Simulation summary

Q: What does r²SCAN give for CaSn3Se3S [Pm-3m] (remark: doubtful: the cell and its end members may not have kept one structure)?
A: The energy of mixing from CaSn3Se4 and CaSn3S4 in the Pm-3m structure is 15.71 meV/atom.

Task: estimate the DFT-LDA result for CaSn3Se2S2 [P4/mmm] (remark: doubtful: it includes the strain energy of another functional's geometry).
Answer: energy of mixing from CaSn3Se4 and CaSn3S4 in the Pm-3m structure 17.65 meV/atom